Computed values

gas-phase reaction MoCp2 + Si(OOH)(OSiH3)3 → MoH(OOSi(OSiH3)3)Cp2, second reactant: a molecular model of a hydroperoxide; surface modeled: silica by ωB97X-D3(BJ) => Hirshfeld charge at the Mo center of the product 0.48 e